harmonic transition-state theory on RPBE//rev-vdW-DF2 predicts that the reaction Al(C2H5)3I* → Al(C2H5)2I* + C2H5* on Al-terminated Al3Ta(110) (remark: the saddle is mainly another motion than the bond's breaking) has a log₁₀ of the forward rate constant kf (s⁻¹) at 200 °C of 7.5, a log₁₀ of the forward rate constant kf (s⁻¹) at 300 °C of 8.4, a log₁₀ of the forward rate constant kf (s⁻¹) at 400 °C of 9.1 and a lg(k_rev/s⁻¹) at 300 °C, site-normalised, unit coverages of 5.3. r2SCAN-D4//ωB97M-V gives the gas-phase reaction NbHCl4 → NbCl3 + HCl (remark: not checked against measurements; the products need a change of spin) a ΔH‡ (298 K), one step of 186.5 kJ mol⁻¹. r2SCAN+rVV10 predicts that tetragonal (P42/nmc) Hf0.5Zr0.5O2 with La on 3.12% of the cation sites, Y on 3.12% of the cation sites and compensating vacancies on 1.56% of the O sites (stress-free, one quasi-random Hf15Zr15LaYO63 cell) (remark: the tetragonal cell is distorted, and is tetragonal only on average) has a crystal volume per cation-sublattice site of 33.82 Å^3. r2SCAN with a full core hole gives an O atom (neighbours Ga at 1.82 Å (which has 4 O), In at 2.09 Å (5 O), In at 2.13 Å (5 O); 2.74 Å from the defect) at an O vacancy (charge +2; the missing O was bonded to 1 In and 2 Ga; nearest metals In at 2.2 Å, Ga at 3.0 Å, Ga at 3.0 Å, Zn at 3.1 Å and Ga at 3.4 Å) in non-crystalline In–Ga–Zn oxide with [In]:[Ga]:[Zn] = 1:1:2 (spectrum broadened by 1 eV, photon energies calibrated using the experimental ZnO peak) (remark: not checked against measurements; a learned potential made the glass) a X-ray absorption cross-section σ at O K-edge peak 1 of 3 of 0.76 Mb, a maximum cross-section σ_max of O K-edge absorption peak 2 of 3 of 0.89 Mb and an O K-edge XAS peak height (absolute cross section, 3rd of 3 peaks) of 0.78 Mb. transition-state theory on r2SCAN+rVV10 gives the reaction O-H* + Hf(NMe2)4 → O-Hf(NMe2)3* + HNMe2 (Hf(NMe2)4 = tetrakis(dimethylamido)hafnium) at a full inhibitor layer of (dimethylamino)trimethylsilane (bound by SiMe3(NMe2) + H* → SiC3H9* + C2H7N; 0.7 per nm²) on methylated a-SiO2 representing SiOCH, with surface densities of 2.8 nm⁻² for Si-CH3 and 1.4 nm⁻² for OH (1.45 nm² surface unit cell, gas-phase pressure of 10 Pa) (remark: not checked against measurements; from a constrained structure, not a true saddle; one patch of a glass that a learned potential made; the slab may have a lower form; the top may be a constrained point on the way into the layer; with estimated vibrations) a log10 of the net rate per site in s⁻¹ at 150 °C, for this reaction in the absence of competing ones of -3.6, a log10 of the net rate per site in s⁻¹ at 250 °C, for this reaction in the absence of competing ones of -3.9 and a log10 of the net rate per site in s⁻¹ at 350 °C, for this reaction in the absence of competing ones of -4.1. r2SCAN+rVV10 gives HCl adsorbate on the clean (111) surface of rhodium (coverage 1.01 per nm², reacted: split into Cl (on Rh) and H (on Rh), 1 Cl-H bond opened) (remark: this method missed its lab check; other products may be lower) a reactive adsorption energy from the gas (negative if exothermic) of -2.08 eV. ωB97M-V without VV10//ωB97X-D3(BJ) predicts that gaseous Si(OMe)3(OtBu) (name: (tert-butoxy)trimethoxysilane) (remark: not checked against measurements) has an isotropic static electronic polarizability of 18.5 Å^3. r2SCAN-D4/SMD//B3LYP-D4 gives the aqueous cleavage of the Si-N bond of Si(NH2)3-NHSiH3 (a cluster model of silicon nitride) by acid hydrolysis with H3O⁺ (3 further explicit waters, etchant at 1 mol/L, associative path) (remark: this method missed its lab check) a Gibbs energy of the seventh transition state relative to the separated reactants (Si-N breaks, 25 °C) of -58.0 kJ/mol and a G_rel of the product complex (25 °C, reference: infinitely separated reactants) of -120.3 kJ mol⁻¹.